First-principles data

1. Zr4S3OH4Br4 in R3m: rev-vdW-DF2 conduction-band effective mass 1.56 m0
2. Zn3Cd3Se5Te in No. 156, gold-for-zinc substitution (site 2 of 3), substitution level 1/12: r²SCAN+D3(BJ)-ATM (remark: doubtful: the moment doesn't fit the electron count, so bands are partly filled on this k-mesh) net spin magnetisation per cell 0.541 μ_B, max. atomic spin moment ms 0.093 μ_B
3. MgHg2SSe2 in Cmc21: HSE12 calculated band gap Eg 1.53 eV
4. Zn2HgCdTe4 in No. 82: DFT (PBEsol) polycrystalline P-wave velocity 3.321 km/s, isotropic aggregate VS 1.703 km/s, elastic Debye temperature θD 180.9 K
5. Al4GaN5 in No. 82, (1 0 0) slab, 3.5 Å slab: hybrid DFT (HSE06) calculated band gap Eg 1.61 eV
6. In2IrO6 in No. 58, (0 0 1) slab, 8.7 Å slab: DFT (r2SCAN) average distance from each atom to its closest neighbor 1.957 Å, film thickness t from the outermost nuclear positions 7.135 Å, shortest interatomic distance 1.870 Å
7. Zn5Cd3Te8 in No. 8, antimony-for-tellurium substitution (site 6 of 8), substitution level 1/24: DFT (r2SCAN) (remark: doubtful: the moment doesn't fit the electron count, so bands are partly filled on this k-mesh) net spin magnetisation per cell 0.556 μ_B, max. atomic spin moment ms 0.110 μ_B
8. ZnCd3S4 in No. 160, (11-20) slab, 4.0 Å slab: DFT (PBEsol) CBM depth below vacuum 3.80 eV
9. AlGa5Y in No. 123, calcium-for-yttrium substitution, doped with 16.7% calcium: DFT (r2SCAN) (remark: doubtful: the k-mesh, or the interpolation on it, may be too coarse) lattice parameter a 4.467 Å, c-axis lattice parameter 6.799 Å
10. Y2Ba2Ge2O in No. 139, (1 0 0) slab, 4.6 Å slab: hybrid DFT (HSE06) VBM depth below vacuum 1.90 eV
11. Ga4Ir2Sr3 in No. 12, (0 1 0) slab, 4.5 Å slab: DFT (PBEsol) surface energy σ 0.85 J m-2
12. La2Rh in R-3m, (11-20) surface, 6.4 Å film: hybrid DFT (HSE06) calculated band gap Eg 0.00 eV
13. Ag2GaBO4 in I-4, Ni substituting for Ag (site 2 of 2), 25% Ni: DFT (PBEsol) net spin magnetisation per cell 1.042 μ_B, max. atomic spin moment ms 0.987 μ_B
14. Al4Pd5Mg in No. 123, (1 1 0) slab, 6.4 Å slab: HSEsol workfunction 4.71 eV
15. V2CGe in No. 160, (11-20) slab, 7.4 Å slab: DFT (r2SCAN) net spin moment 0.22 μ_B/atom
16. Ca2RbCl5 in No. 71, (1 0 0) slab, 8.4 Å slab: hybrid DFT (HSE06) CBM depth below vacuum 1.72 eV
17. Al5P2AsSb2 in R3m, (11-20) surface, 4.1 Å film: DFT (r2SCAN) CBM depth below vacuum 3.66 eV
18. CuCo2Ti3 in No. 123, (1 1 0) slab, 6.3 Å slab: SOGGA DOS within ~0.2 eV of EF 1.030 states/eV per atom, max. atomic spin moment ms 0.000 μ_B
19. Au6Pd in No. 123, neutral vacancy on the palladium sublattice, 28-site supercell, μ_Au at the Au-rich limit: DFT (r2SCAN) defect formation enthalpy ΔHf 0.87 eV
20. Rh2Ta in No. 141: optB86b-vdW (remark: doubtful: it includes the strain energy of another functional's geometry) heat of formation -0.59 eV/atom
21. ScZrBi in P4/nmm, (100) surface, 10.6 Å film: DFT (PBEsol) workfunction 3.75 eV
22. Y3PSb2 in No. 139: DFT (PBEsol) bulk modulus B0 71 GPa
23. Zn6STe5 in No. 6, neutral vacancy on the tellurium sublattice (site 2 of 5), 24-atom simulation cell, with respect to the elemental phases: DFT (r2SCAN) defect formation enthalpy ΔHf 3.36 eV
24. Mg2BaP2 in No. 139: hybrid DFT (HSE06) calculated largest gap near EF 1.339 eV, calculated HOMO-LUMO gap 1.339 eV